Simulation summary

Calculations on lanthanum at the Σ9 (221)[1-10] symmetric tilt grain boundary in bcc molybdenum (replacing Mo at the most open boundary site, coverage of one solute atom per 0.89 nm²) with r²SCAN (remark: this method missed its lab check) yield a dopant or impurity segregation energy, bulk Mo substitutional site as zero (negative if trapped) of -3.40 eV.